According to PBE0-D3(BJ)/SMD//B3LYP-D4, the titanium silicate model compound Si(OH)3-OTi(OH)3 undergoing Si–O cleavage by HF in aqueous medium (microsolvated by 3 extra waters, 1 mol/L etchant, associative route) (remark: this method missed its lab check; includes the metal's uptake of water; the metal may hold too few waters; forms with a further bridge, which can be much lower, were left out) has a Gibbs free energy of the reactant complex relative to the separated reactants at 25 °C of 0.7 kJ mol⁻¹, a G(TS1) − G(separated reactants) for Si–F formation at 25 °C of 42.8 kJ mol⁻¹, a Gibbs free energy of the intermediate (adduct) relative to the separated reactants at 25 °C of 16.5 kJ mol⁻¹ and a Gibbs free energy change ΔG on going from the separated reactants to the second TS (Si–O scission) at 25 °C of 44.7 kJ mol⁻¹. At the r2SCAN-D4/SMD//B3LYP-D4 level, the aqueous cleavage of the Si-C bond of SiF3-CH=CH2 (a cluster model of a low-k film, as made or after a plasma) by F⁻ (3 further explicit waters, etchant at 1 mol/L, associative path) (remark: this method missed its lab check) shows a Gibbs free energy of the reactant complex relative to the separated reactants at 25 °C of 28.7 kJ mol⁻¹, a free energy of intermediate 1 (adduct) at 25 °C with respect to the separated reactants of -15.4 kJ mol⁻¹, a ΔG of TS2 vs. separated reactants (Si–O formation, 25 °C) of 7.7 kJ mol⁻¹, a relative free energy at 25 °C of the adduct formed as the second intermediate, with the sum of the isolated reactants set to zero of 2.1 kJ mol⁻¹, a free energy of transition state 3 relative to the isolated reactants, Si-C rupture and H transfer, 25 °C of 78.2 kJ mol⁻¹ and a product-complex free energy at 25 °C, referenced to the free reactants of -113.7 kJ mol⁻¹. According to PBE0-D3(BJ)/SMD//B3LYP-D4, the aqueous cleavage, by acid hydrolysis with H3O⁺, of the Ti-O bond of Ti(OSiH3)2(OH)-OSiH3 in a cluster model of titanium silicate (hydrolysis reaction, 3 additional explicit waters, etchant concentration 1 mol/L) (remark: this method missed its lab check; includes the metal's uptake of water; the metal may hold too few waters; forms with a further bridge, which can be much lower, were left out) has a Gibbs free energy of the reactant complex relative to the separated reactants at 25 °C of 6.6 kJ mol⁻¹, a ΔG‡ (Ti–O cleavage, 25 °C, vs. separated reactants) of 58.1 kJ mol⁻¹ and a product-complex free energy at 25 °C, referenced to the free reactants of 38.5 kJ mol⁻¹. According to r2SCAN-D4/SMD//B3LYP-D4, the aqueous cleavage of the Sn-O bond of Sn(OH)3-OSn(OH)3 (a cluster model of SnO2) by water (helped by NH3) (3 further explicit waters, etchant at 1 mol/L, hydrolysis) (remark: this method missed its lab check; includes the metal's uptake of water; the metal may hold too few waters; forms with a further bridge, which can be much lower, were left out) has a Gibbs free energy of the reactant complex relative to the separated reactants at 25 °C of -142.8 kJ mol⁻¹, a ΔG‡ (Sn–O cleavage, 25 °C, vs. separated reactants) of -94.7 kJ mol⁻¹ and a product-complex free energy at 25 °C, referenced to the free reactants of -99.5 kJ mol⁻¹. According to r2SCAN-D4/SMD//B3LYP-D4, the reaction of F⁻ with SiF3-CH2NH2 in water that breaks the Si-C bond (cluster model of an as-made or post-plasma low-k film) (microsolvated by 3 extra waters, 1 mol/L etchant, associative route) (remark: this method missed its lab check) has a Gibbs free energy of the reactant complex relative to the separated reactants at 25 °C of 30.1 kJ mol⁻¹, a free energy of intermediate 1 (adduct) at 25 °C with respect to the separated reactants of -50.9 kJ mol⁻¹, a ΔG of TS2 vs. separated reactants (Si–F formation, 25 °C) of -19.5 kJ mol⁻¹, a relative free energy at 25 °C of the adduct formed as the second intermediate, with the sum of the isolated reactants set to zero of -43.5 kJ mol⁻¹, a Gibbs energy of the third transition state relative to the separated reactants (Si-C breaks and 3 H transfers, 25 °C) of 57.1 kJ/mol and a product-complex free energy at 25 °C, referenced to the free reactants of -139.1 kJ mol⁻¹. At the ωB97M-V/C-PCM//B3LYP-D4 level, the aqueous cleavage of the Si-Si bond of SiH2-Si on an edge of a ten-atom cage cut from silicon and capped with H, as on a (100) face (a cluster model of silicon) by OH⁻ with N(CH3)4⁺ (3 further explicit waters, etchant at 1 mol/L, its parts already together, associative path) (remark: this method missed its lab check) shows a Gibbs free energy of the reactant complex relative to the separated reactants at 25 °C of 35.0 kJ mol⁻¹, a G(TS1) − G(separated reactants) for Si–O formation at 25 °C of 34.5 kJ mol⁻¹, a free energy of intermediate 1 (adduct) at 25 °C with respect to the separated reactants of 4.2 kJ mol⁻¹, a Gibbs free energy of the second intermediate (bond cleaved, new group on the central atom) relative to the separated reactants at 25 °C of -2.5 kJ mol⁻¹, a free energy of the third activated complex (H transfer) relative to the sum of the individual reactant free energies at 25 °C of 20.6 kJ mol⁻¹ and a product-complex free energy at 25 °C, referenced to the free reactants of -59.7 kJ mol⁻¹. According to ωB97M-V/SMD//B3LYP-D4, the aqueous GeH(OH)2-SiH3 + NH2O⁻ reaction (Ge–Si cleavage, SiGe cluster model) (microsolvated by 3 extra waters, 1 mol/L etchant, associative route) (remark: this method missed its lab check) has a Gibbs free energy of the reactant complex relative to the separated reactants at 25 °C of 0.6 kJ mol⁻¹, a ΔG at 25 °C from the separated reactants to the first transition state (Ge–O bond formation with hydrogen transfer) of 20.0 kJ mol⁻¹, a free energy of intermediate 1 (adduct) at 25 °C with respect to the separated reactants of 7.1 kJ mol⁻¹, a Gibbs free energy change ΔG on going from the separated reactants to the second TS (Ge–Si scission) at 25 °C of 84.4 kJ mol⁻¹, a Gibbs free energy of the second intermediate (bond cleaved, new group on the central atom) relative to the separated reactants at 25 °C of 66.6 kJ mol⁻¹ and a free energy of the third activated complex (H transfer) relative to the sum of the individual reactant free energies at 25 °C of 79.1 kJ mol⁻¹. According to ωB97M-V/C-PCM//B3LYP-D4, the aqueous cleavage of the Hf-O bond of HfF3-OHf(OH)3 (a cluster model of HfO2) by F⁻ (3 further explicit waters, etchant at 1 mol/L, a path on which the metal first binds the new group) (remark: this method missed its lab check; includes the metal's uptake of water; the metal may hold too few waters; forms with a further bridge, which can be much lower, were left out) has a Gibbs free energy of the reactant complex relative to the separated reactants at 25 °C of -153.7 kJ mol⁻¹, a G(TS1) − G(separated reactants) for Hf–F formation at 25 °C of -123.9 kJ mol⁻¹, an intermediate free energy referenced to the free reactants (bond not yet broken, entering group other than water bonded to the metal, 25 °C) of -233.4 kJ mol⁻¹, a Gibbs free energy change ΔG on going from the separated reactants to the second TS (Hf–O scission) at 25 °C of -152.1 kJ mol⁻¹ and a product-complex free energy at 25 °C, referenced to the free reactants of -180.5 kJ mol⁻¹. At the LC-ωPBE-D3(BJ)/SMD//B3LYP-D4 level, HF-induced splitting of SiF3-OSi(OH)3 (SiO2 model cluster) at its Si–O bond under aqueous conditions (1 further explicit water, etchant at 1 mol/L, associative path) (remark: this method missed its lab check) shows a Gibbs free energy of the reactant complex relative to the separated reactants at 25 °C of 25.8 kJ mol⁻¹, a ΔG at 25 °C from the separated reactants to the first transition state (Si–F bond formation with hydrogen transfer) of 35.9 kJ mol⁻¹, a free energy of intermediate 1 (adduct) at 25 °C with respect to the separated reactants of 23.0 kJ mol⁻¹, a G_rel of the 2nd TS (H transfer, 25 °C, reference: reactants at infinite separation) of 27.4 kJ mol⁻¹ and a product-complex free energy at 25 °C, referenced to the free reactants of 31.9 kJ mol⁻¹. At the r2SCAN-D4/SMD//B3LYP-D4 level, the aqueous oxidation of the Ge-Ge bond of Ge(OGeH3)(GeH3)2-GeH3 (a cluster model of germanium under its native oxide) by peracetic acid (multistep oxidation in 1 M etchant with 3 extra explicit solvent waters) (remark: this method missed its lab check) shows a Gibbs free energy of the reactant complex relative to the separated reactants at 25 °C of 16.8 kJ mol⁻¹, a G(TS1) − G(separated reactants) for Ge–O formation at 25 °C of 83.7 kJ mol⁻¹, a Gibbs free energy of the intermediate (adduct) relative to the separated reactants at 25 °C of 26.7 kJ mol⁻¹, a ΔG‡ of TS2 for Ge–O formation with Ge–Ge cleavage, O–O cleavage and H transfer at 25 °C, measured from the separated reactants of 59.1 kJ mol⁻¹ and a product-complex free energy at 25 °C, referenced to the free reactants of -345.2 kJ mol⁻¹. According to ωB97M-V/SMD//B3LYP-D4, the aqueous oxidation of the Si-Si bond of SiF3-SiH3 (a cluster model of silicon) by H2O2 with HCl (3 further explicit waters, etchant at 1 mol/L, its parts already together, multistep oxidation) (remark: this method missed its lab check) has a Gibbs free energy of the reactant complex relative to the separated reactants at 25 °C of 22.1 kJ mol⁻¹, a Gibbs free energy of the intermediate (adduct) relative to the separated reactants at 25 °C of 50.8 kJ mol⁻¹, a ΔG_TS2 relative to the separated reactants, 2 Si-O bond formations with Si-Si and O-O scission, 25 °C of 64.1 kJ mol⁻¹ and a product-complex free energy at 25 °C, referenced to the free reactants of -517.5 kJ mol⁻¹. According to LC-ωPBE-D3(BJ)/SMD//B3LYP-D4, Si-O scission of Si(CF3)(OH)2-OSiH3 by H2O in pure water, modelling a low-k film or a silane-derived monolayer (associative pathway in pure water, 3 extra explicit H2O) (remark: this method missed its lab check) has a Gibbs free energy of the reactant complex relative to the separated reactants at 25 °C of 5.6 kJ mol⁻¹, a G(TS1) − G(separated reactants) for Si–O formation at 25 °C of 27.6 kJ mol⁻¹, a free energy of intermediate 1 (adduct) at 25 °C with respect to the separated reactants of 21.6 kJ mol⁻¹, a relative free energy at 25 °C of the adduct formed as the second intermediate, with the sum of the isolated reactants set to zero of 43.6 kJ mol⁻¹, a Gibbs free energy of the third intermediate (adduct) relative to the separated reactants at 25 °C of 37.4 kJ mol⁻¹ and a Gibbs free energy of the fourth transition state (Si-O bond cleavage) relative to the separated reactants at 25 °C of 45.5 kJ mol⁻¹.